crystal & case & method & remark & bond length O-Si [Å] & bond length O-Al (to the adsorbate) [Å] \\
\hline
OH-terminated α-cristobalite SiO2(101) bearing 4.9 single Si–OH groups per square nanometer & surface O atom (bonded to Si, and to Al of the adsorbate; 0.3 Å below the adsorbate-free surface's top heavy atom) beside the adsorbed product of the step O-AlEt2* + H2O → O-AlEt(OH)* + C2H6 (earlier: AlEt3 monomer binds at O-H and loses Et as C2H6), at a coverage of 0.61/nm² & r²SCAN+rVV10 & the product may have lower forms & 1.59 & 1.73 \\